First-principles data

With PBEsol, we obtain for Cd1 O2 Zn1 (P4/mmm, no. 123) an electronic DOS in a window of about ±0.2 eV centered on the Fermi energy of 0.121 states/eV per atom.
Calculations on Ag3 Au2 Cu3 (P4mm, no. 99) with PW91 (remark: doubtful) yield an electronic DOS in a window of about ±0.2 eV centered on the Fermi energy of 0.241 states/eV per atom.
Calculations on InGaSbAs (P3m1) with PBE+D3 yield an electronic DOS in a window of about ±0.2 eV centered on the Fermi energy of 0.118 states/eV per atom.
Calculations on Bi1 Fe2 O6 Ti1 (R3, no. 146) with SCAN yield an electronic DOS in a window of about ±0.2 eV centered on the Fermi energy of 0.704 states/eV per atom and a maximum local spin moment of 3.838 μ_B.